Computed values

## ordered Mg0.2Zn0.8S (space group Imm2, No. 44), (100)-oriented surface, 7.6 Å slab
r2SCAN results
electron affinity χ: 3.20 eV

## Bi2Sb4Te9 (space group C2/m, No. 12), 2D sheet, layer count 1
PBE+D3(BJ) results
electron affinity χ: 4.22 eV

## antifluorite Li2Se, (110)-oriented surface, 17.0 Å slab
HSE06@PBE results
electron affinity χ: 1.87 eV

## ordered Hg0.8Zn0.2S (space group R3m, No. 160), (11-20)-oriented surface, 8.3 Å slab
PBE results
electron affinity χ: 4.79 eV